{"compound": "AgNaH2O2", "space_group": "Pm, no. 6", "method": "MACE-MPA-0 (machine-learned potential)", "remark": "doubtful: it relaxed to a cell whose proportions differ from the given one's by over 8%", "cell volume per atom [Å³/atom]": 11.9}
{"compound": "MnCrBa2O6", "space_group": "P-3m1, no. 164", "system": "+1% biaxial strain in the (0001) plane", "method": "DFT (PBE)", "cell volume per atom [Å³/atom]": 14.1}
{"compound": "ordered AlP0.5As0.5", "space_group": "P3m1, no. 156", "method": "PET-OMat-S+D3(BJ) (machine-learned potential)", "cell volume per atom [Å³/atom]": 21.5}
{"compound": "Al3Cu2Ni", "space_group": "P4/mmm, no. 123", "method": "EAM (force field)", "remark": "doubtful: it relaxed to a cell whose proportions differ from the given one's by over 8%", "cell volume per atom [Å³/atom]": 14.5}